* ordered NiGe0.25Si0.75 (R3, #146): DFT (PBE) formation energy per atom -0.33 eV per atom
* ordered Mg0.625Hg0.375S0.5Se0.5 (R3m, #160), ε_biax = -3% in the (0001) plane: DFT (PBE) E_strained − E_unstrained 12.99 meV per atom, average in-plane stress (tensile positive) -2.612 GPa